First-principles data

orthorhombic GeS₂; r2SCAN+rVV10 and r2SCAN; second-order elastic constant C11 56.0 GPa; second-order elastic constant C12 12.4 GPa; second-order elastic constant C13 19.6 GPa; second-order elastic constant C22 72.4 GPa; second-order elastic constant C23 7.5 GPa; second-order elastic constant C33 23.4 GPa
RhTe₆I₃ in R3̄c, absolute temperature 300 K; r2SCAN+rVV10; median group velocity of heat-carrying phonons along the direction of lowest thermal conductivity 0.86 km s⁻¹; median lifetime of heat-carrying phonons along the direction of lowest thermal conductivity 21 ps
MgCd(AsO4)F in C2/c; r2SCAN meta-GGA (remark: has imaginary modes; without LO-TO splitting); top zone-centre optical mode 862 cm^-1
Bi₂CoRuO₈ (bismuth cobalt ruthenium oxide) in Cmmm; r2SCAN+U; average phonon frequency 325 cm^-1; Θ_D from the first moment of the phonon DOS 624 K; largest phonon DOS gap 42 cm^-1; zero-point energy correction 60.5 meV per atom; specific heat at constant volume at 298 K 0.337 J g⁻¹ K⁻¹
AlPSe2S2 in P222; r2SCAN + SOC; Seebeck coefficient S of the undoped material at 900 K 24 μV/K
ordered Hf₀.₅Zr₀.₅O₂ in P2₁, conduction-band electrons; r2SCAN + SOC; Seebeck coefficient α for a doping density of 1e+18/cm³ at 900 K -850 μV/K; Seebeck coefficient α for a doping density of 1e+19/cm³ at 900 K -651 μV/K; Seebeck coefficient α for a doping density of 1e+20/cm³ at 900 K -453 μV/K; Seebeck coefficient α for a doping density of 1e+21/cm³ at 900 K -257 μV/K
Zn₄MnSe₅ (zinc manganese selenide) in Cm; HSE06 hybrid DFT; ε_∞ 5.90; optical refractive index 2.43; double refraction 0.006; normal-incidence reflectance below the band gap 0.174; electronic polarizability 34.3 Å³ per formula unit
YF₃ (yttrium fluoride) in Pm3̄m; r2SCAN meta-GGA; wavenumber of the most intense infrared band 429 cm^-1; IR intensity of the most intense mode 1139 km/mol; total integrated IR intensity 1445 km/mol; highest polar LO phonon frequency 568 cm^-1
perovskite SrTaO₂N in I4/mcm; r2SCAN meta-GGA (remark: In frozen waves, with the same functional and other k-points, the mode nearest to the one at 62i cm⁻¹ lies at 44i, so that frequency is doubtful); elastic bulk modulus 192 GPa
Li-Ru-In compound LiRuIn₂ in Fm3̄m; r2SCAN meta-GGA (remark: without LO-TO splitting); top zone-centre optical mode 340 cm^-1
SrSc2O4 in Cmcm, at 300 K; r2SCAN meta-GGA; frequency ω at which the normalized cumulative κ_L of 100 nm grains reaches 50% 123 cm^-1; frequency ω at which the normalized cumulative κ_L of 100 nm grains reaches 90% 298 cm^-1
BaAu₂F₈ (barium gold fluoride) in I4̄, holes; HSE06 + SOC (remark: The holes are so heavy that they may hop rather than move in bands, which the calculation assumes); Seebeck coefficient α for a doping density of 1e+18/cm³ at 300 K 776 μV/K; Seebeck coefficient α for a doping density of 1e+19/cm³ at 300 K 578 μV/K; Seebeck coefficient α for a doping density of 1e+20/cm³ at 300 K 380 μV/K; Seebeck coefficient α for a doping density of 1e+21/cm³ at 300 K 179 μV/K
BaAg₂GeSe₂S₂ in C2, conduction-band electrons; HSE06 + SOC; (PF/τ)_max (300 K, abs(S) ≥ 100 μV/K) 4.6 ×10¹⁰ W/(m K² s); (PF/τ)_max (600 K, abs(S) ≥ 100 μV/K) 13 ×10¹⁰ W/(m K² s); (PF/τ)_max (900 K, abs(S) ≥ 100 μV/K) 26 ×10¹⁰ W/(m K² s)
Tl2PbZrS4 in C2/c; r2SCAN + SOC (remark: The undoped crystal's own electrons and holes change the coefficient by 10 μV/K or more up to 10¹⁸ per cm³ at 900 K, and the second set's often at heavier doping and lower temperature too. Those values hang on the gap, and on giving electrons and holes the same relaxation time. r2SCAN usually makes a gap too narrow. HSE06 gives these bands a gap of 1.19 eV); intrinsic electron or hole concentration at 600 K 2.5e+15 per cm³; intrinsic electron or hole concentration at 900 K 1e+17 per cm³
MgCoGaO₄ (magnesium cobalt gallium oxide) in P4₁22, absolute temperature 300 K; r2SCAN+U; ω at 50% κ_ph accumulation 91 cm^-1; ω at 90% κ_ph accumulation 177 cm^-1
Bi₂Ga₄O₉ (bismuth gallium oxide) in Pbam; r2SCAN meta-GGA (remark: has imaginary modes); frequency of the most unstable phonon mode -39 cm^-1; largest phonon frequency in the Brillouin zone 877 cm^-1; highest longitudinal-optic mode frequency at the Brillouin zone centre 877 cm^-1